Ti2GaGe3 (Pmma), (001) surface by r²SCAN -> WF 4.20 eV
AcRu2Ge2 (I4/mmm), (001) surface by r²SCAN -> WF 1.94 eV
orthorhombic N1 V2 Zn1 (Cmcm, #63), (0 1 0) surface by GGA-PBEsol -> WF 4.73 eV
hexagonal C1 Sb3 Sr2 Th3 (P6_3/mcm, #193), (11-22) surface by r²SCAN -> WF 2.78 eV
La2Tm3Ru2 (P-1), (111) surface by r²SCAN -> WF 2.61 eV
monoclinic Al9 Co3 Sc2 (C2/c, #15), (1 1 -1) surface, ISPIN = 1 by r²SCAN -> WF 4.08 eV
orthorhombic Bi3 Rh1 (Pnma, #62), (0 0 1) surface by r2SCAN+rVV10 -> WF 3.94 eV
tetragonal Hf1 N1 Ta2 (P4/nmm, #129), (0 0 1) surface by r²SCAN -> WF 3.00 eV
tetragonal Nb2 O7 Sr3 (I4/mmm, #139), (1 0 0) surface by r2SCAN+rVV10 -> WF 2.27 eV
Zr4AlC2 (Cmcm), (023) surface by r²SCAN -> WF 3.55 eV
tetragonal Cs1 Nb16 Sb8 Ta28 (P4/mmm, #123), (0 0 1) surface by r²SCAN -> WF 2.17 eV
tetragonal Al2 La3 O7 (I4/mmm, #139), (1 0 3) surface by r²SCAN -> WF 2.08 eV